HSE06 on r²SCAN geometries run on low-density amorphous InGaZnO4 (5.53 g/cm³), H atom (neighbours Zn at 1.69 Å (which has 3 O), In at 2.21 Å (5 O); nearest O at 2.69 and 2.71 Å) at an O vacancy holding one H (charge 0; as H on metal; the missing O was bonded to 1 In, 1 Ga and 1 Zn; nearest metals Zn at 1.8 Å, In at 2.4 Å, Ga at 2.8 Å, In at 3.2 Å and Zn at 3.4 Å) (remark: not checked against measurements; a learned potential made the glass; it may ionize in a larger cell; this form is never the stable one in HSE06) finished: isotropic part of the ¹H hyperfine tensor = 24.3 MHz, principal hyperfine parameter A_ii of ¹H (smallest in magnitude) = 22.2 MHz, second-strongest principal hyperfine coupling to the hydrogen-1 nucleus = 22.6 MHz, ¹H A-tensor principal value (largest by absolute value) = 28.0 MHz